Calculated properties

Crystal  Space group  System  Theory  Remark  Result
BiSnCl5  P21/c  -  r2SCAN+rVV10  -  density 4.16 g/cm³; energy above competing phases 16 meV/atom; cohesive energy 3.01 eV/atom
trigonal Hf3V6MnAl2  P3m1, trigonal  -  DFT (r2SCAN)  -  density 8.01 g/cm³; energy above competing phases 133 meV/atom; cohesive energy 4.89 eV/atom; states at Fermi level 0.90 per eV per atom
(103)-oriented tetragonal Li3Mn4N4 surface  I-42m, tetragonal  -  DFT (r2SCAN)  perhaps lowered by a distortion  surface energy 0.87 J/m2
monoclinic VSi17N24  Pm, monoclinic  double counting: following, bands: pbesol, kelvin: 600  PBEsol+DMFT at 600 K  -  magnetic ions' share of the states at the poorer edge of the gap by DMFT, taken as 0 if there is no gap or a wide band sets it 0.00 %
trigonal Li2Mn2Te3  P-3m1, trigonal  -  r2SCAN+rVV10  -  volume 27.0 Å³/atom
trigonal Be4Al4C5  P-3m1, trigonal  -  diffusion Monte Carlo on cohesion (with LDA's fixed nodes)  -  cohesive energy by diffusion Monte Carlo 5.26 eV per atom
rhombohedral Na2MnNb2O5  R3m, rhombohedral  -  r2SCAN+U, by a search for non-collinear orders  -  net moment with spins free to turn 0.00 μB per formula unit
ZnZrO3  Pca21  -  DFT (r2SCAN)  -  volume 11.3 Å³/atom